{"formula": "Zr₂Zn₂Al intermetallic", "sg": "I4/mmm", "xc": "r²SCAN", "incompressibility [GPa]": 107}
{"formula": "La₃SiN(100) surface", "sg": "Pnma", "xc": "r²SCAN", "work function [eV]": 2.43}
{"formula": "cesium lithium gallium fluoride Cs₂LiGaF₆", "sg": "P3̄m1", "xc": "r²SCAN", "E_f [eV/atom]": -3.08}
{"formula": "HgZn₂SeS₂", "sg": "Cmc2₁", "xc": "r²SCAN+rVV10", "volume per atom [Å³ per atom]": 22.1}
{"formula": "barium silver arsenide Ba₃Ag₄As₄", "sg": "Immm", "xc": "r²SCAN", "theoretical density [g/cm3]": 6.93, "formation energy with respect to competing phases [meV atom⁻¹]": 42, "E_coh per atom [eV/atom]": 3.38, "D(E_F) [per eV per atom]": 0.11}
{"formula": "titanium zinc carbide Ti₃Zn₃C", "sg": "Fd3̄m", "xc": "r²SCAN", "E_f [eV/atom]": -0.52}
{"formula": "BaAg₂SiS₄", "sg": "I4̄2m", "xc": "r²SCAN", "theoretical density [g/cm3]": 4.58, "formation energy with respect to competing phases [meV atom⁻¹]": -26, "E_coh per atom [eV/atom]": 4.10}
{"formula": "LaMg₂Ni intermetallic", "sg": "Cmcm", "xc": "the RPA on the bulk modulus (on r²SCAN's orbitals)", "RPA bulk modulus [GPa]": 62.2}
{"formula": "Sn3Ge", "sg": "P-4m2", "case": "(113) surface", "xc": "r²SCAN", "surface energy γ [J/m²]": 0.70}
{"formula": "sodium tungsten oxide Na₂W₂O₇", "sg": "Cmc2₁", "xc": "G0W0 with spin-orbit coupling", "theoretical bandgap [eV]": 3.90}
{"formula": "titanium vanadium oxide Ti₁₅VO₂₄", "sg": "P1", "xc": "r²SCAN", "volume per atom [Å³ per atom]": 10.3}
{"formula": "LiCo5S8", "sg": "F-43m", "case": "(110) surface", "xc": "r²SCAN", "surface energy γ [J/m²]": 0.89}
{"formula": "CoScTe", "sg": "F-43m", "xc": "the relaxation of a second structure type (r²SCAN)", "E_g (DFT, ZrBeSi-type) [eV]": 0.00}
{"formula": "CuGaTeS", "sg": "Cc", "case": "(221) surface", "xc": "r²SCAN+rVV10", "surface energy γ [J/m²]": 0.59}
{"formula": "TaMnAl intermetallic", "sg": "Imma", "xc": "r²SCAN", "incompressibility [GPa]": 149}
{"formula": "silver magnesium aluminum selenide AgMg₂AlSe₄", "sg": "Pmn2₁", "xc": "r²SCAN+rVV10", "E_f [eV/atom]": -1.08}